First-principles data

DFT (r2SCAN) run on fcc Rh symmetric tilt Σ5 (310)/[001] GB with P solute, most energetically favourable site, 1 impurity atom per 0.91 nm² finished: shortest P–Rh interatomic distance involving the solute = 2.24 Å, Bader charge of solute P = 0.15 e, atomic volume of the P solute (Voronoi) = 11.4 Å³